DFT results

Compound; Symmetry; Theory; Energy of mixing from Nb2Pt and Ta2Pt in the P4/nmm structure [meV/atom]
Pt₄Nb₃Ta₅; I4mm; RPA@r2SCAN; -9.288